Simulation summary

Formula & Symmetry & System & Method & Remark & Result \\
\hline
InGaZnO$_{4}$ (R3m) containing 1.4×10²¹ cm⁻³ of W_Zn defects (11.1% of Zn sites) & - & crystalline, Ga and Zn in distinct layers, ordered neutral dopants, lattice constants fixed at pristine r2SCAN values, dopant site symmetry m, SOC neglected & r²SCAN & the same calculation in HSE06 missed its lab check & optical effective mass along c (undoped host with as many electrons in rigid bands) 1.01 m_e; optical effective mass perpendicular to c (undoped host with as many electrons in rigid bands) 0.540 m_e \\
N on O's site in a stack of amorphous SiO2 between Ru(0001) electrodes with 1.1 more O per nm² & - & 6.9 Å from the electrode's outer plane at interface 1, in the amorphous SiO2, at a site bonded to 2 Si, 10.5×10¹³ per cm² & LAK & one site in one model; a level is partly filled, so the charge isn't a whole one & number of Bader electrons that the electrode gains from the defect -0.40; Bader charge of the N atom -2.17 e \\
ZnInGaO4 & R3m & Au on Ga's site, ordered model, neutral, 1e20 defects/cm³, averaged over directions & r2SCAN + T-matrix and Boltzmann transport & this method missed its lab check; the real, disordered material conducts heat much less well & lattice thermal conductivity at 300 K (free paths limited by boundaries to 20 nm) 4.67 W/(m K); lattice thermal conductivity at 300 K (free paths limited by boundaries to 100 nm) 7.31 W/(m K); lattice thermal conductivity at 300 K (free paths limited by boundaries to 1000 nm) 11.6 W/(m K) \\
pristine NiAl(110) & - & Ti atom (bonded to 4 F, and to Ni of the surface) of intact adsorbed TiF4, areal coverage of 1.08 per square nanometer & PBEsol ΔSCF on r2SCAN+rVV10 geometries & its lab check passed, but had no case like this; its calibration, in a metal, may not carry over; less sure for a transition metal in a compound & core-level Ti 2p3/2 binding energy (from the Fermi level, calibrated to one measured line) 455.66 eV \\